formula  space group  theory  r²SCAN linear spin-splitting constant α_CBM [eV Å]  Rashba contribution to the spin texture at the conduction band edge (r2SCAN) [%]  r2SCAN VBM valley splitting [meV]
NaZn2InTe4  I-42m  r2SCAN with spin-orbit coupling  0.02  0.00  0.000